initially clean Si(100)-p(2×2) (asymmetric dimers) with 1.7 Br/nm² added, recoil ejection of SiBr from the surface, 1.18 nm² cell, 0 K, one simulation of a 16.93 eV kick along the outward normal to the whole SiBr unit, which is anchored by 3 Si-Si bonds and whose Si sits 2.08 Å below the top atom by r²SCAN molecular dynamics -> largest slab-atom displacement at the moment the ejected SiBr comes clear 0.52 Å
initially bare MgO(100), then modified (O replaced by 2 F: 0.7 per nm²), recoil ejection of MgF2 from the surface, kick along the outward normal to the group MgF2 as a whole with ligands that it shared with its neighbours, which has 4 Mg-O and 5 F-Mg bonds to the surface and whose Mg lies 1.41 Å below the highest atom, 1.41 nm² cell at 0 K, one trajectory after a recoil of 11.7 eV by r²SCAN molecular dynamics -> largest slab-atom displacement at the moment the ejected MgF2 comes clear 0.67 Å